DFT results

Task: estimate the r2SCAN+rVV10 result for Zn(H2PO4)2·2H2O (space group No. 14).
Answer: elastic constant (C11) 80.7 GPa, elastic constant (C12) 44.5 GPa, elastic constant (C13) 31.7 GPa, elastic constant (C22) 105 GPa, elastic constant (C23) 49.9 GPa and elastic constant (C33) 94.0 GPa

Task: estimate the r2SCAN+U+rVV10 result for MoBr2Cl (space group No. 59).
Answer: magnetic moment 0.00 μB/atom

Q: What does HSE06 hybrid DFT give for C26H30Co2N16O6 (space group No. 2)?
A: The calculated least direct gap is 2.11 eV.

Q: What does r2SCAN shifted to the HSE06 gap give for RbAgAc2F8 (space group Pmmm)?
A: The refractive index at long wavelengths is 1.52, the electronic permittivity is 2.32, the refractive index at 589 nm is 1.53, the birefringence at long wavelengths is 0.007, the birefringence at 589 nm is 0.008 and the Abbe number is 88.

Task: estimate the r2SCAN meta-GGA result for FeRh4Zn2Ge (space group P4/mmm).
Answer: site moments (Fe) 3.47 μB and site moments (Rh) 0.33 μB

Q: What does r2SCAN+rVV10 give for Tl2CsSbCl6 (space group No. 146)?
A: The formation energy is -1.36 eV/atom.

Task: estimate the r2SCAN+rVV10 result for C4H6ClCuN10 (space group No. 13).
Answer: electron mass (along c) 5.1 m_e and electron mass (along b) 8.1 m_e

Task: estimate the r2SCAN shifted to the HSE06 gap result for VMgAgO4 (space group No. 82).
Answer: onset of direct absorption at 1 per μm 4.18 eV, calculated onset above band gap 0.04 eV, onset of direct absorption at 10 per μm 4.37 eV, direct absorption at 589 nm 0.00 per μm and efficiency of an ideal solar cell 0.5 μm thick by direct absorption 0.0 %

Q: What does r2SCAN meta-GGA give for Ir3Nb2Mg (space group No. 123)?
A: The mean Bader charge (Mg) is 1.61 e, the mean Bader charge (Nb) is 1.36 e and the mean Bader charge (Ir) is -1.45 e.

Q: What does r2SCAN+U+rVV10 give for NiMgKCl6 (space group No. 5)?
A: The volume is 25.4 Å³/atom.

Q: What does r2SCAN meta-GGA give for Cu5PS4Cl2 (space group No. 38)?
A: The electrons per atom (filled shells, Cu 3d) is 9.8, the band centre from the valence band top (filled shells, Cu 3d) is -1.67 eV, the electrons per atom (filled shells, P 3p) is 2.9, the electrons per atom (filled shells, S 3p) is 4.6, the band centre from the valence band top (filled shells, S 3p) is -4.72 eV and the electrons per atom (filled shells, Cl 3p) is 5.6.

Task: estimate the r2SCAN + spin-orbit coupling result for MgSrBaAsP (space group No. 36).
Answer: r2SCAN gap with the coupling 1.27 eV

Task: estimate the r2SCAN meta-GGA result for SnZn2Ag8 (space group No. 10).
Answer: absorption of a small sphere in water (400 to 700 nm) 20 μm²/μm³ and absorption of a small sphere in water (700 to 1350 nm) 3.0 μm²/μm³

Q: What does r2SCAN+U give for ULiCl5 (space group No. 15)?
A: The nearest neighbours (Li–Cl) is 2.37 Å and the nearest neighbours (U–Cl) is 2.60 Å.

Task: estimate the r2SCAN meta-GGA result for Y2RhPt3Ga4 (space group P-4m2).
Answer: unscreened plasma energy of free electrons 4.48 eV, least unscreened plasma energy over polarisations 3.76 eV, lowest plasmon 14.36 eV, plasmonic quality −ε1/ε2 at 633 nm 0.20, sunlight absorbed by an opaque piece 39 % and daylight through a 10 nm film 31 %

Task: estimate the r2SCAN shifted to the HSE06 gap result for Rb2TlPaF8 (space group I-4m2).
Answer: onset of direct absorption at 1 per μm 4.93 eV, calculated onset above band gap 0.04 eV, onset of direct absorption at 10 per μm 4.96 eV, direct absorption at 589 nm 0.00 per μm and efficiency of an ideal solar cell 0.5 μm thick by direct absorption 0.0 %